Computed values

When CaPdIn3 (Pnma) is calculated with DFT-r2SCAN, the cell volume per atom is 23.7 A^3/atom.
When SrNb3S6 (P63/mcm) is calculated with DFT-r2SCAN, the cell volume per atom is 22.3 A^3/atom.
When CsPd2Te3 (P-3m1) is calculated with r2SCAN+rVV10, the cell volume per atom is 32.9 A^3/atom.
When Pd2CuAu6 (C2/m) is calculated with DFT-r2SCAN, the cell volume per atom is 16.5 A^3/atom.
When AmS3 (P21/m) is calculated with r2SCAN+rVV10, the cell volume per atom is 23.6 A^3/atom.
We ran DFT-r2SCAN on Y3Au4Ge2 (C2/m) and found that its cell volume per atom is 21.2 A^3/atom.
We ran DFT-r2SCAN on Na5MoO4N (Cmcm) and found that its cell volume per atom is 13.6 A^3/atom.
We ran r2SCAN+rVV10 on Cs2CeSc2Se6 (C2/m) and found that its cell volume per atom is 32.2 A^3/atom.
We ran r2SCAN+rVV10 on C13H15NO4 (P-1) and found that its cell volume per atom is 8.8 A^3/atom.
We ran r2SCAN+rVV10 on K2NpI6 (R-3) and found that its cell volume per atom is 43.6 A^3/atom.
We ran r2SCAN+rVV10 on UOSeI (R3m) and found that its cell volume per atom is 23.8 A^3/atom.
We ran DFT-r2SCAN on Mg5InGa (P4/mmm) and found that its cell volume per atom is 22.4 A^3/atom.
When K3PaS8 (I-42m) is calculated with r2SCAN+rVV10, the cell volume per atom is 27.1 A^3/atom.
When Rb4Y3NpS8 (R-3m) is calculated with r2SCAN+rVV10, the cell volume per atom is 27.4 A^3/atom.
When TbCuAl (P-62m) is calculated with DFT-r2SCAN, the cell volume per atom is 19.0 A^3/atom.
We ran DFT-r2SCAN on ZnIn4 (I4/m) and found that its cell volume per atom is 24.0 A^3/atom.